Simulation summary

Compound  System  Functional  Remark  Germanium-73 quadrupole coupling constant (QCC) [MHz]
alpha-quartz GeO₂  B_Ge, charge 0, spin 1/2, about C1 symmetry, nucleus: Ge with 4 O at 1.73 to 1.78 Å, 1.78 Å from the atom with the most spin  r²SCAN on HSE06 geometries  the sign means little, as η is near 1  5.70